Computed values

## lone copper adatom at an A step on Cu(111) whose edge has zinc in every second site
transition-state theory on r2SCAN+rVV10 results
remark: this method missed its lab check on barriers; the added element's arrangement is assumed; the prefactor is assumed, and may be tenfold off
rate per path of descending the step by exchange (25 °C): 2.7e+07 s⁻¹
rate per path of descending the step by exchange (100 °C): 2.5e+08 s⁻¹
rate per path of descending the step by exchange (250 °C): 3.3e+09 s⁻¹
rate per path of descending the step by exchange (400 °C): 1.4e+10 s⁻¹

## Rh/Rh(111), single adatom at a B-type step with alternating Rh and Mn edge atoms
transition-state theory on RPBE with PBEsol's prefactor results
remark: the same calculation in r2SCAN+rVV10 missed its lab check on barriers; the adatom is metastable, as it's lower once it enters or rearranges the surface; the added element's arrangement is assumed; the prefactor is assumed, and may be tenfold off; only a scale, as the barrier is under 3 kT
rate per path of descending the step by exchange (25 °C): 1.9e+11 s⁻¹
rate per path of descending the step by exchange (100 °C): 3.1e+11 s⁻¹
rate per path of descending the step by exchange (250 °C): 5.4e+11 s⁻¹
rate per path of descending the step by exchange (400 °C): 7.4e+11 s⁻¹

## isolated Ru adatom at the A-type step (square microfacet) of Ru(0001), with every third edge site occupied by Sb
transition-state theory on r2SCAN+rVV10 with PBEsol's prefactor results
remark: this method missed its lab check on barriers; the adatom is metastable, as it's lower once it enters or rearranges the surface; functionals disagree on its spin; the slab's magnetism may be an artefact; the added element's arrangement is assumed; the prefactor is assumed, and may be tenfold off
rate per path of descending the step by exchange (25 °C): 1.1e+06 s⁻¹
rate per path of descending the step by exchange (100 °C): 2.2e+07 s⁻¹
rate per path of descending the step by exchange (250 °C): 6.6e+08 s⁻¹
rate per path of descending the step by exchange (400 °C): 4.4e+09 s⁻¹

## single W adatom at a close-packed step of Mo(110)
transition-state theory on RPBE with r2SCAN+rVV10's prefactor results
remark: the same calculation in r2SCAN+rVV10 missed its lab check on barriers; the prefactor is assumed, and may be tenfold off
rate per path of descending the step by exchange (25 °C): 9.3 s⁻¹
rate per path of descending the step by exchange (100 °C): 1700 s⁻¹
rate per path of descending the step by exchange (250 °C): 610000 s⁻¹
rate per path of descending the step by exchange (400 °C): 1.6e+07 s⁻¹

## lone iridium adatom at an A step on Ir(111) whose edge has indium in every second site
transition-state theory on RPBE with r2SCAN+rVV10's prefactor results
remark: the same calculation in r2SCAN+rVV10 missed its lab check on barriers; the adatom is metastable, as it's lower once it enters or rearranges the surface; the added element's arrangement is assumed; the prefactor is assumed, and may be tenfold off; only a scale, as the barrier is under 3 kT
rate per path of descending the step by exchange (400 °C): 2.4e+11 s⁻¹